Q: What does harmonic transition-state theory on RPBE//rev-vdW-DF2 give for NBN(a) → BN(a) + N(a) on the Ir(111) facet?
A: The log10 of the forward rate constant in s⁻¹ (200 °C) is 2.7, the log10 of the forward rate constant in s⁻¹ (300 °C) is 4.5, the log10 of the forward rate constant in s⁻¹ (400 °C) is 5.7 and the log10 of the backward rate constant in s⁻¹ (300 °C, per site at unit coverages) is 1.2.